Simulation summary

PBE0-D3(BJ)/SMD//B3LYP-D4 predicts that the aqueous oxidation of the Ge-Ge bond of GeH2(GeH3)-GeH3 (a cluster model of germanium) by H2O2 with H3O⁺ (concerted oxidation pathway, 3 extra explicit waters, 1 mol L⁻¹ pre-associated etchant) (remark: this method missed its lab check; the change with temperature is unreliable; ωB97M-V's barriers for Ge and SiGe are far above those from measured etch rates) has a log10 of the pseudo-first-order Eyring rate constant per bond in s⁻¹ at 80 °C and 1 mol/L preassociated etchant of -7.4.